Formula; System; Theory; Remark; Equivalent sphere diameter below which it is more stable than the monoclinic (P21/c) phase (at that phase's density) [nm]
a Wulff-shaped particle of tetragonal (P42/nmc) Hf0.5Zr0.5O2; with water at a chemical potential of -1.5 eV from a free molecule's energy at 0 K, from bulk and surface energies alone; r2SCAN on r2SCAN+rVV10 geometries; "the same calculation in r2SCAN+rVV10 missed its lab check; rough under about 2 nm"; 0.91
a Wulff-shaped particle of tetragonal (P42/nmc) HfO2; bare, from bulk and surface energies alone; PBEsol on r2SCAN+rVV10 geometries; "the same calculation in r2SCAN+rVV10 missed its lab check; rough under about 2 nm"; 0.86